[r²SCAN] tetragonal ZnPd3La2Ge4 (P-4m2): elastic shear modulus = 40.6 GPa, Young's modulus = 108 GPa, Poisson ratio (ν) = 0.33, calculated density = 8.11 g/cm3, hydrostatic bulk modulus = 109 GPa, universal anisotropic index = 0.43
[r²SCAN] cubic Mn23B6 (Fm-3m): orbital-resolved DOS at EF for Mn 3d (eV⁻¹ per Mn atom) = 0.61, orbital-resolved DOS at EF for B 2p (eV⁻¹ per B atom) = 0.090
[r²SCAN] orthorhombic SnTiK2O4 (Pmmn): abs(CQ) for Ti = 28.9 MHz, highest Ti NQR frequency = 6.18 MHz, Vzz at the Sn nucleus = -27.2 ×10²¹ V/m², electric field gradient asymmetry η at the tin nucleus = 0.41
[r²SCAN] tetragonal Cd2Cu9Ca (P4/mbm): Vzz at the Ca nucleus = -1.02 ×10²¹ V/m², electric field gradient asymmetry η at the calcium nucleus = 0.00, abs(CQ) for Ca = 1.00 MHz, highest Ca NQR frequency = 0.215 MHz, Vzz at the Cd nucleus = 4.33 ×10²¹ V/m², electric field gradient asymmetry η at the cadmium nucleus = 1